Computed values

Y3PdAgAuIn3 (P-6)
functional: DFT-r2SCAN
volume: 22.5 Å³/atom

In$_6$Bi (R$\bar{3}$)
functional: DFT-r2SCAN
volume: 27.8 Å³/atom